Computed values

According to r²SCAN+rVV10, C₁₁H₈N₂OPbS in P1̄, No. 2 has an energy separation between the two highest valence bands of 0.00 eV.